Calculated properties

compound, space group, system, theory, result
MgZrF6, P4/mmm, (001) in-plane biaxial strain of +0.8%, HSE06 hybrid DFT, theoretical electronic band gap 1.81 eV
ordered PuSe0.25S0.75, Pm-3m, -, SCAN+rVV10, net magnetic moment μ 2.89 μ_B/atom
Ni2SiSe4, Fd-3m, -, DFT-LDA, N(E) within ~0.4 eV of E_F 0.578 states/eV per atom
Be2Zn5S7, R3m, (0001) in-plane biaxial strain of +2%, HSE06 hybrid DFT, theoretical direct band gap 3.657 eV; hole conductivity effective mass (directional harmonic mean) 0.576 m0; ΔE vs. the undeformed cell 7.167 meV atom⁻¹; mean in-plane normal stress in the tension-positive convention 3.042 GPa